{"compound": "a-HfO₂ (6.7 F/nm²)", "system": "Cl atom (bonded to H, and to Hf of the surface; donating an H bond to F) of intact adsorbed HCl, surface coverage 0.84 nm⁻²", "method": "r2SCAN on r2SCAN+rVV10 geometries", "remark": "one small patch, and a learned potential made the glass; the surface is metastable, as it has a lower form; at best metastable, as a reacted form is lower", "ground-state q_Bader(Cl) [e]": -0.38, "net Bader charge of the core-ionized chlorine atom, core-hole charge included [e]": 0.22, "change in adsorbate Bader electron population from the ground state to the core-hole state (overestimates electron transfer)": 0.15}